{"compound": "decomposition of adsorbed BHN(C(CH3)(NCH(CH3)2))(CH(CH3)2) to adsorbed BN(C(CH3)(NCH(CH3)2))(CH(CH3)2) and adsorbed H on Cu(111)", "method": "optB88-vdW//rev-vdW-DF2", "remark": "not checked against measurements", "reaction energy (each species adsorbed separately) [eV]": 0.01}
{"compound": "amorphous In-Ga-Zn oxide (In:Ga:Zn = 5:1:6)", "system": "O atom (neighbours Zn at 1.95 Å (which has 4 O), Zn at 2.03 Å (4 O), Zn at 2.10 Å (4 O), In at 2.12 Å (4 O); 2.12 Å from the defect) at an O vacancy (charge +2; the missing O was bonded to 2 In and 2 Zn; nearest metals Zn at 2.0 Å, Zn at 2.4 Å, In at 2.4 Å, In at 2.7 Å and Zn at 3.0 Å), 1 eV broadening, energy scale calibrated to ZnO's measured peak", "method": "r²SCAN with half a core hole", "remark": "such values missed their lab check; a learned potential made the glass", "onset of the O K-edge absorption (where the cross-section reaches 0.25 Mb) [eV]": 531.19, "centroid of the O K-edge absorption (over 528 to 548 eV) [eV]": 538.56, "peak energy of the O K-edge absorption (1st of 4 peaks) [eV]": 533.7, "peak energy of the O K-edge absorption (2nd of 4 peaks) [eV]": 535.6, "peak energy of the O K-edge absorption (3rd of 4 peaks) [eV]": 537.8, "peak energy of the O K-edge absorption (4th of 4 peaks) [eV]": 541.4}
{"compound": "adsorbate-free Ir(111)", "system": "Cl atom (in C2H6ClSi; bonded to Si, and to Ir of the surface) of reacted SiMe2Cl2 (split into C2H6ClSi (on Ir) and Cl (on Ir)), surface coverage 0.98 nm⁻²", "method": "r²SCAN+rVV10", "remark": "other products may be lower", "bond length Cl-Si [Å]": 2.23, "bond length Cl-Ir (to the surface) [Å]": 2.49, "height above the adsorbate-free surface's top heavy atom [Å]": 2.5}
{"compound": "Hf(NEtMe)4 adsorbed on bare NiSi(010), in the setting Pnma, whose b is the shortest axis", "system": "0.44 intact molecules per nm²", "method": "r²SCAN+rVV10", "remark": "not checked against measurements; the thin slab distorts; the surface is metastable, as it has a lower form", "adsorption energy (negative if bound) [eV]": -3.12}
{"compound": "alpha-Si3N4", "space_group": "P31c, #159", "system": "Au interstitial", "method": "DD-RSH-CAM", "remark": "a lower state may be missing; spin-orbit coupling matters here, and is left out; less sure for a partly filled d or f shell; an unsure finite-size correction; the carriers may be the host's own; a charge may not be stable; this method missed its lab check", "transition level above valence band (-3/-5) [eV]": 6.67, "transition level below conduction band (-3/-5) [eV]": 0.58}
{"compound": "amorphous Al2O3 surface bearing 7.2 OH groups per nm²", "system": "tricarbonyl(trimethylenemethane)ruthenium adsorbed on a full inhibitor layer of (dimethylamino)trimethylsilane (bound by SiMe3(NMe2) + H* → SiC3H9* + C2H7N; 2.7 per nm²), 1.11 nm² periodic slab model", "method": "transition-state theory on r²SCAN+rVV10", "remark": "not checked against measurements; one patch of a glass that a learned potential made; the slab has a lower form; with estimated vibrations", "Arrhenius activation energy of molecular desorption (250 °C) [eV]": 0.55, "log10 of the prefactor of molecular desorption in s⁻¹ (250 °C)": 17.6, "log10 of the rate constant of molecular desorption in s⁻¹ (150 °C)": 10.9, "log10 of the rate constant of molecular desorption in s⁻¹ (250 °C)": 12.2, "log10 of the rate constant of molecular desorption in s⁻¹ (350 °C)": 13.1}
{"compound": "a Si dangling bond (backed by one Ge, one O and one Si) with added Cl near the interface of HfO2/SiO2 on Si0.5Ge0.5(001) strained to Si", "system": "0.6 Å into the Si0.5Ge0.5 from interface 1, the upper (001) face of Si0.5Ge0.5 against SiO2", "method": "DFT-HSE06", "remark": "one site in one model; shallow levels aren't counted; a lower structure may be missing", "stable charge across the gap of Si0.5Ge0.5 [e]": 0.00}
{"compound": "Ru(CO) adsorbed on N-precovered Ru(0001) with 3.9 N atoms per nm²", "system": "periodic surface cell of 1.02 square nanometres", "method": "rev-vdW-DF2", "remark": "the search may have missed a lower arrangement of the layer", "shortest bond from adsorbate Ru to surface Ru [Å]": 2.52, "Ru-C bond length within the adsorbate [Å]": 1.87, "C-O bond length within the adsorbate [Å]": 1.16}
{"compound": "RhF5 on MnP-type RhSi(011), Si-terminated, in the b < a < c axis setting", "method": "detailed balance with unit sticking on r²SCAN+rVV10//rev-vdW-DF2", "remark": "the same calculation in rev-vdW-DF2 missed its lab check on binding energies", "log10 of the desorption rate constant in s⁻¹ (200 °C)": -59.9, "log10 of the desorption rate constant in s⁻¹ (300 °C)": -46.4, "log10 of the desorption rate constant in s⁻¹ (400 °C)": -36.9}
{"compound": "amorphous InGaZnO4 (cooled at 270 K/ps)", "system": "O atom (neighbours Ga at 1.85 Å (which has 4 O), Zn at 2.00 Å (4 O), Zn at 2.08 Å (5 O), Zn at 2.28 Å (5 O); H at 2.00 Å; 2.0 Å from the defect) at interstitial H (charge 0; as H on metal; nearest metals Zn at 1.8 Å, Ga at 2.3 Å, Zn at 2.4 Å, Ga at 2.5 Å and Ga at 3.3 Å)", "method": "DFT-r2SCAN", "remark": "a learned potential made the glass; the structure isn't a minimum in HSE06; this form is never the stable one in HSE06", "net s spin on the atom (in its PAW sphere) [electrons]": 0.008, "net p spin on the atom (in its PAW sphere) [electrons]": 0.112}
{"compound": "oxygen interstitial (O_i) in amorphous Ga-Zn oxide with Ga:Zn = 1:1", "system": "at a site where it rests at charge 0 as a peroxide ion, with O bonded to Zn at 2.02 Å, Ga at 2.04 Å, Zn at 2.25 Å, and O bonded to Zn at 1.99 Å, Zn at 2.02 Å", "method": "DFT-HSE06", "remark": "a learned potential made the glass; not checked against measurements, and a related check on crystals missed; the RPA puts such levels lower in energy; one site in one model", "transition level below conduction band (0/-2) [eV]": 1.47}
{"compound": "4H-SiC", "space_group": "P63mc", "system": "vacancy of C next to a vacancy of Si, 4H polytype, charge -2, on the Si site with 4 C at 1.88 to 1.89 Å and the C site with 4 Si at 1.88 to 1.90 Å, atom: Si with 3 C at 1.88 Å, 1.9 Å from the defect", "method": "DFT-r2SCAN", "remark": "the vacancy's electrons may be shared out unevenly", "Bader charge of Si (ground state) [e]": 2.13, "change in the Bader charge of Si (from the perfect crystal) [e]": -0.61}